crystal	symmetry	case	functional	substitution energy [eV]
In<sub>4</sub>Ga<sub>2</sub>Te<sub>3</sub>Se<sub>3</sub>	Cm	point defect Sb<sub>Te</sub> (next to 2 Ga and 1 In), 1 in 9	r2SCAN+D3(BJ)	1.41